Simulation summary

Compound	Space group	Method	net spin moment [μB per atom]
NbVO5	Cmcm	r²SCAN+rVV10	0.00
In2TeBr	R-3m	DFT-r2SCAN	0.00
La3B2N3	No. 8	DFT-r2SCAN	0.00
beta-VO(PO4)	-	DFT-r2SCAN	0.00
Hf2Se	No. 164	DFT-r2SCAN	0.00
CdPb3	No. 221	DFT-PBEsol	0.00
Se	C2/m	rev-vdW-DF2	0.00
LaLuSc2O6	No. 31	DFT-r2SCAN	0.00